DFT results

formula	symmetry	system	method	remark	principal ¹¹B hyperfine coupling constant of smallest magnitude [MHz]	intermediate-magnitude principal value of A(¹¹B) [MHz]	¹¹B principal hyperfine component A_zz (largest in magnitude) [MHz]	core polarisation term of the ¹¹B isotropic HFCC [MHz]
h-BN	P6₃/mmc, #194	O–vacancy defect pair (O(N)–v(B)), at the measured lattice, charge -1, spin 1/2, about C2v symmetry, nucleus: B with 3 N at 1.43 to 1.45 Å, 3.77 Å from the atom with the most spin, mean of 2 alike	HSE06	in a test radical the isotropic part was over 25% off the all-electron value	1.17	1.49	2.93	-0.13